First-principles data

At the PBEsol on HSE06 geometries level, the model's 81 Ge atoms bonded to four Ge in the Ge in a stack of GeO2 on (001)-oriented Ge (remark: atoms' shifts narrowly missed their lab check; one small model of the interface) shows an average initial-state Ge 2p core-level shift relative to the mean binding energy inside the germanium of -0.02 eV, a minimum initial-state Ge 2p core-level shift relative to the mean line inside the Ge of -0.24 eV and a highest initial-state germanium 2p binding energy minus the corresponding mean inside the Ge of 0.15 eV.